trigonal K$_3$HCl$_2$ in No. 164, uniaxial strain ε = +1.5% along [11$\bar{2}$0] / r2SCAN / average transverse strain: -0.438 %
tetragonal WO3 in P4/ncc, -3% uniaxial strain along [110] / r2SCAN / average transverse strain: -0.082 %